magnesium zinc fluoride (MgZnF4) (I4_1md, no. 109) by DFT-PBEsol -> static permittivity 6.7